bare Co(0001), surface Co atom (bonded to 9 Co, and to Cl and Mo of the adsorbate; level with the adsorbate-free surface's top heavy atom; one of 4 alike) beside reacted MoCl5 (split into Cl4Mo (on Co) and Cl (on Co)), coverage 1.19 per nm² | r2SCAN+rVV10 (remark: other products may be lower) | shortest Co-Co bond distance: 2.40 Å | longest Co–Co bond length: 2.50 Å | surface–adsorbate Co–Cl bond length: 2.47 Å | surface–adsorbate Co–Mo bond length: 3.03 Å